DFT results

crystal, symmetry, system, theory, remark, result
O7 Si2 Sr1 Zr1, "Cmcm, No. 63", -, r2SCAN, doubtful, effective mass of electrons 1.78 mₑ
C3 Si7, "Imm2, No. 44", -, PET-MAD-S 1.6 (machine-learned potential), -, cell volume per atom 14.1 Å^3/atom
Ca1 La2 O6 Sn1, "R3, No. 146", on the lattice of PbLa2SnO6, HSE06, -, computed smallest valence-to-conduction band gap at the same k-point 5.076 eV
Ag7 Cu1 P4, "P-43m, No. 215", -, PBEsol, -, density of states within about 0.4 eV of the Fermi energy 0.410 states/eV per atom; G_Hill 28.99 GPa; modulus of elasticity (Hill average) 79.60 GPa; ω_max(Γ) of the simulation cell 285.6 cm^-1; mixing energy relative to Cu2P and Ag2P in the Fm-3m structure 22.17 meV/atom; ν_VRH 0.373
Al5 Cu3, "P2/m, No. 10", -, HSE06, -, density of states within about 0.2 eV of the Fermi energy 0.269 states/eV per atom
Li7O2Cl3, I4/mmm, -, HSE06+BSE, -, binding energy of the lowest zero-momentum exciton 0.808 eV; lowest dipole-allowed exciton energy 6.066 eV; n(589 nm) with excitonic effects 1.850
Bi2O2Se (bismuth oxyselenide), "I4/mmm, No. 139", +3% shear strain between [001] and [110], HSE06, -, average nearest-neighbor distance 2.467 Å; shortest Se–neighbor distance in the first coordination shell 3.186 Å; maximum first-shell bond length around selenium 3.876 Å
VW3CN3, Amm2, -, MACE-MPA-0 (machine-learned potential), -, E_form -0.35 eV per atom
Au2 Cu1 Fr1 Se2, "C2/m, No. 12", on the lattice of FrAu2CuS2, HISS, -, computed VBM–CBM gap 2.20 eV
Ca2 O1 Sn1 Sr1, "P4/mmm, No. 123", -, PBEsol, without LO-TO splitting, highest phonon wavenumber at q = 0 (without LO–TO splitting) 316 cm^-1
La2NiO2, I4/mmm, -, HSE06, -, computed VBM–CBM gap 0.25 eV
Cl2 Hg1 Mn1, "C2/m, No. 12", +2.4% biaxial strain in the (010) plane, PBEsol, -, ω_max(Γ) of the simulation cell 258.4 cm^-1; max. atomic spin moment m_s 4.401 μ_B; strain energy per atom 2.134 meV/atom; mean in-plane stress σ_∥ (positive = tensile) 0.525 GPa
Al2 Pt1 Ti1, "Fm-3m, No. 225", -, PBEsol, -, cell volume per atom 14.8 Å^3/atom
Hf2 Ni1 Sn3, "R-3m, No. 166", -, LDA, -, cell volume per atom 19.1 Å^3/atom
La2S2Te, Immm, -, PET-OMAD-S (machine-learned potential), -, cell volume per atom 35.3 Å^3/atom
TiMoCu2Ge4, P4mm, -, PET-OMat-S (machine-learned potential), without LO-TO splitting, highest phonon wavenumber at q = 0 (without LO–TO splitting) 257 cm^-1